Computed values

crystal  space group  system  functional  phonon frequency at 50% of cumulative κ_lat (grain size 100 nm) [1/cm]  phonon frequency at 90% of cumulative κ_lat (grain size 100 nm) [1/cm]
BaInP  Pnma, no. 62  at 600 K  r2SCAN+rVV10  45  103